Within HSE12s, a (010)-oriented surface of TlI3 in #62 (12.4-Å-thick slab) is found to have an electron affinity of 4.1 eV.